Simulation summary

DFT (r2SCAN) run on Mo on a Si site at the Σ5 (310)[001] symmetric tilt grain boundary of CaF2-type NiSi2, Γ = 1/0.92 atoms/nm² (remark: not checked against measurements; may depend strongly on the coverage; the fracture surfaces are metastable; the cut leaves faces that lie above the crystal's plain ones) finished: change in ideal work of separation per segregant atom, Rice-Wang thermodynamic model, segregant at its most favourable site on either fracture surface (negative if embrittling) = 0.57 eV, solute-induced change in work of separation, with the solute at its most stable site on either fracture surface = 0.10 J/m2, free-surface segregation energy from its most stable form, off the lattice sites beside an empty Si site, in bulk NiSi2 (negative if bound) (solute at its most stable site on either fracture surface) = 0.05 eV
rev-vdW-DF2 run on atomic O on the Si-terminated hexagonal MoSi2(10-11) surface, most favorable site, 1.4 O atoms nm⁻² finished: O height above the topmost atoms of the clean surface = 1.07 angstrom, nearest O–Si separation = 1.68 angstrom, partial charge on O from Bader analysis = -1.57 e
DFT (r2SCAN) run on amorphous In-Ga-Zn oxide (In:Ga:Zn = 1:2:1), O atom (bonded to 2 Ga and 1 Zn; to 3 Ga and 1 Zn without the defect; 2.79 Å from the defect) at an O vacancy with one H 3.9 Å away (charge -1; as H on metal; the missing O was bonded to 1 In and 2 Ga; the metals nearest to the vacant site are In at 1.4 Å, Ga at 1.7 Å, Zn at 2.2 Å, Ga at 2.8 Å and Zn at 3.6 Å) (remark: such values missed their lab check; a learned potential made the glass; metals trap two of the electrons, and in HSE06 such forms are almost never as stable as charge +1) finished: electric quadrupole coupling constant C_Q of the O-17 nucleus = 4.67 MHz, asymmetry ηQ of the quadrupole coupling tensor = 0.36
r2SCAN-D4/SMD//B3LYP-D4 with no outer waters and a literature proton hydration energy run on [Hg(C2H7NO)(H2O)3]²⁺ = [Hg(C2H7NO)(OH)]⁺ + 2 H2O + H⁺ (aqueous), ligand, in any protonation state: ethanolamine (remark: the same calculation in ωB97M-V/SMD missed its lab check; the method's mean absolute error on like measurements is 4.0 log units) finished: dissociation constant (pKa, 25 °C) = -5.0
DFT (r2SCAN) run on AlP (F-43m) with Ge on 3.12% of the P sites (7.6×10²⁰ cm⁻³), periodic array of neutral dopants, at the undoped r2SCAN lattice, site symmetry -43m, no spin-orbit coupling (remark: not checked against measurements; another form is close in energy, and other methods may prefer it; its carriers are neither clearly free nor bound; the valence band edge is ill-defined) finished: calculated ε̄_p(min) − EV of the in-gap Ge p level, minority spin = 0.21 eV, calculated lower edge of the minority-spin Ge p in-gap level relative to the valence band maximum = -0.02 eV, calculated E_top of the minority-spin Ge p gap level − E_VBM = 0.40 eV, percent occupancy of the minority-spin Ge p level in the forbidden gap = 70 %, Ge projection of the minority-spin Ge p-like in-gap band = 31 %
HSE06 on r2SCAN geometries run on a-In–Ga–Zn–O with cation ratio In:Ga:Zn = 3:1:1, In atom (bonded to 4 O and 1 H; to 5 O without the defect; 2.20 Å from the defect) at an O vacancy holding one H (charge -1; as H on metal; the missing O was bonded to 2 In and 2 Zn; nearest metals Zn at 1.7 Å, In at 2.2 Å, Zn at 2.3 Å, In at 2.6 Å and Zn at 3.7 Å) (remark: such values missed their lab check, which had only other elements; a learned potential made the glass; it may ionize in a larger cell; metals trap two of the electrons, and in HSE06 such forms are almost never as stable as charge +1) finished: C_Q(¹¹⁵In) = 291 MHz
r2SCAN with HSE06 band edges run on ordered In0.125Al0.875N in Cm, Mn interstitial defect, atomically ordered alloy (remark: a lower state may be missing; an unsure finite-size correction; such peaks were too low in GaN) finished: peak emission energy Eem for electron capture at charge +3 (if radiative) = 2.95 eV
G0W0@ωB97X-D3(BJ)//ωB97X-D3(BJ) run on gaseous LaI2(OH), name: hydroxodiiodolanthanum (remark: not checked against measurements) finished: binding energy of the occupied level numbered 7 from the HOMO, degenerate sets counted once = 20.0 eV, binding energy of the occupied level numbered 8 from the HOMO, degenerate sets counted once = 26.2 eV, binding energy of the occupied level numbered 9 from the HOMO, degenerate sets counted once = 26.8 eV, binding energy of the occupied level numbered 10 from the HOMO, degenerate sets counted once = 30.6 eV
DFT (r2SCAN) run on Ar at the Σ19 symmetric tilt grain boundary of bcc Mo with boundary plane (116) and tilt axis [1-10], Mo substitutional site, 2.4 Å off the boundary plane, 1 solute/0.61 nm² (remark: this method missed its lab check) finished: solute segregation energy, referenced to a substitutional site in bulk Mo (negative values favour segregation) = -2.35 eV
hybrid DFT (HSE06) run on interstitial O near the interface of HfO2/SiO2 on Si(110), 1.6 Å into the amorphous HfO2 from interface 3, the second interface of SiO2 with HfO2, bonded to 2 Hf + 1 O at charge 0, bonded to 3 Hf at charge -2 (remark: one site in one model; its depth differs with its charge) finished: spin-only total magnetic moment of the supercell, charge state -1 = 1 μ_B, closest-neighbor bond length of the O atom, to Hf, charge state -1 = 2.084 angstrom, IAO charge of the O atom, charge state -1 = -0.49 e, largest Hirshfeld atomic magnetic moment, on O, in charge state -1 = 0.77 μ_B
PBEsol ΔSCF on r2SCAN geometries run on monoclinic HfO2, Ba on the Hf site next to a H interstitial defect, charge -1, atom: Ba with 7 O at 2.35 to 2.62 Å and 1 H at 2.84 Å, part of the defect (remark: such values missed their lab check, which had only other elements) finished: Ba 3d XPS chemical shift vs. Ba on the Hf site (q = -2) = 0.31 eV
hybrid DFT (HSE06) run on V_O–S complex near the a-HfO2/a-InGaZnO4 interface, depth in a-HfO2 = 0.0 Å, relative to interface 1 (remark: one site in one model; the defect moves or rebonds away from this site) finished: spin-only total magnetic moment of the supercell, charge state +6 = 0.00 μ_B, closest-neighbor bond length of the S atom, to O, charge state +6 = 1.492 angstrom, IAO charge of the S atom, charge state +6 = 1.76 e
DFT (r2SCAN) run on HfSiO4 in I41/amd, Fe on the Hf site, net spin moment: 5 μB for charge -1, 4 μB for charge -2 (remark: such values missed their lab check) finished: lattice relaxation energy in charge state -1, starting from the relaxed structure of charge state -2 = 0.81 eV, Huang–Rhys S of the final charge state -1 after a vertical transition at the geometry of charge state -2 = 14, effective phonon energy at charge -1, -1/-2 configuration coordinate = 47 meV, lattice relaxation energy in charge state -2, starting from the relaxed structure of charge state -1 = 0.81 eV, Huang–Rhys S of the final charge state -2 after a vertical transition at the geometry of charge state -1 = 14, effective phonon energy at charge -2, -1/-2 configuration coordinate = 46 meV
r2SCAN on r2SCAN+rVV10 geometries run on bare NiSi (010) substrate (Pnma axes, b < a, c), surface Ni atom (bonded to 6 Si, and to Ru of the adsorbate; 1.3 Å below the adsorbate-free surface's top heavy atom) beside intact adsorbed Ru(EtCp)2, surface concentration Γ = 0.44 nm⁻² (remark: the thin slab distorts; the surface is metastable, as it has a lower form; partly dissociated, with a bond stretched by over 18%) finished: net Bader charge of the nickel atom in the ground state = -0.42 e, q_Bader(Ni) with the core hole (hole charge included) = -0.04 e
ωB97M-V//ωB97X-D3(BJ) run on reactant complex of the gas-phase protolysis Rh(hfac)(CO)2 + (CH3)3CNH2 → Rh((CH3)3CNH)(CO)2 + Hhfac, singlet; Hhfac: hexafluoroacetylacetone (enol), hfac: hexafluoroacetylacetonate (remark: not checked against measurements) finished: enthalpy minus the summed enthalpies of the isolated reactants, all at 298 K = -46.8 kJ mol⁻¹
PBEsol (partly with r2SCAN force constants) + T-matrix and Boltzmann transport run on zinc blende GaAs, Sn on the As site, q = +1, S = 2/2, without phonon–carrier scattering, n_def = 1×10²⁰ cm⁻³ (remark: the same calculation in r2SCAN missed its lab check on dopants that give free carriers; leaves out scattering by the defect's spin or reorientation; rough, as its electronic state depends on the k-points) finished: lattice thermal conductivity at 300 K with defect scattering from the mass difference only = 32.1 W m-1 K-1
RPBE on rescaled rev-vdW-DF2 geometries run on single substitutional Rh impurity in the surface plane of Ir(100) (remark: the same calculation in rev-vdW-DF2 missed its lab check on pure metals; the real surface reconstructs, unlike this one) finished: substitution energy E_sub (Rh on the Ir site, elemental solid reference states) = -0.30 eV, energy change on moving the impurity to this site from an equivalent site 3.8 Å below the surface = -0.21 eV
r2SCAN+rVV10 run on polar orthorhombic (Pca21) HfO2 with La on 3.12% of the cation sites and H on 1.56% of the anion sites, stress-free, one quasi-random Hf31LaO63H cell, uniform polarization reversal with oxygen crossing the cation planes, through Pbcm finished: average volume per cation in the transition-state structure = 32.65 Å³, calculated VBM–CBM gap (at the transition state) = 4.70 eV
r2SCAN+rVV10 run on vacancy-compensated N-doped HfO2 in the antipolar Pbca phase (anion sites 3.12% N, O sites 1.56% vacant), Hf32O61N2 supercell in its lowest-energy orientation, clamped to the +2% biaxially strained (111) plane of the polar phase (remark: not checked against measurements) finished: shortest axis of the pseudocubic unit cell = 5.045 angstrom, bpc (apc ≤ bpc ≤ cpc) = 5.112 angstrom, largest of the three pseudocubic cell lengths = 5.258 angstrom
DFT (r2SCAN) run on amorphous In-Zn oxide (In:Zn = 1:2), O atom (bonded to 3 In; to 2 In and 2 Zn without the defect; 2.24 Å from the defect) at interstitial H (charge +1; as a hydroxyl; nearest metals In at 2.5 Å, In at 2.5 Å, In at 2.6 Å, In at 2.7 Å and In at 3.5 Å) (remark: such values missed their lab check; a learned potential made the glass; includes a lasting rearrangement of the glass) finished: electric quadrupole coupling constant C_Q of the O-17 nucleus = 5.06 MHz, asymmetry ηQ of the quadrupole coupling tensor = 0.79
LDA on r2SCAN+rVV10 geometries run on m-HfO2 (001) slab in vacuum (P21/c, 6 cation layers), 2×1 cell with bare faces: 2 In substituted for Hf, 1 V_O, 53 Å² cell, dopant layer = 2nd cation layer from the surface (remark: the same calculation in r2SCAN+rVV10 missed its lab check) finished: segregation energy of In from the film's middle, negative if favorable = -0.146 eV per In
r2SCAN+rVV10 on rev-vdW-DF2 geometries run on clean Rh(111) single-crystal surface, ordered monolayer of the phosphonic acid C7H9O3P (R-PO(OH)2 → RPO3H* + ½ H2, R = benzyl), molecular coverage 4.6 nm⁻², 2 per periodic cell (remark: not checked against measurements) finished: energy change per molecule on reaction of the gas with the uncoated surface (negative if energy is released) = -2.03 eV, Φ_bare = 5.25 eV
optB86b-vdW on r2SCAN geometries run on TaN in P-62m, Mo migration by the vacancy mechanism, on Ta's site, paired with a vacancy of Ta, rich limits set by the pure elements or spontaneous vacancies, ignoring other compounds (remark: the same calculation in r2SCAN missed its lab check; may not be converged with the cell's size; diffusion in real samples may be far faster) finished: Ea for diffusion, equilibrium cv, Ta-rich = 6.74 eV, Ea for diffusion, equilibrium cv, N-rich = 4.06 eV
DFT (r2SCAN) run on a-In–Ga–Zn–O with cation ratio In:Ga:Zn = 2:1:3, O atom (bonded to 1 Ga and 2 Zn; 2.79 Å from the defect) at an O vacancy with two H 3.6 and 3.9 Å away (charge +2; as one H on metal and a hydroxyl; the missing O was bonded to 1 In and 3 Zn; the metals nearest to the vacant site are Zn at 1.7 Å, Zn at 2.2 Å, Zn at 2.2 Å, In at 2.5 Å and Zn at 3.0 Å) (remark: not checked against measurements; a learned potential made the glass; without the cell's charged background, about 0.2 eV higher per unit of positive charge; with the core hole its sign may differ) finished: O 1s BE shift (initial state only) vs. mean O BE of the defect-free film = 0.22 eV, O 1s BE shift (initial state only, same atom, defective minus pristine) = -0.15 eV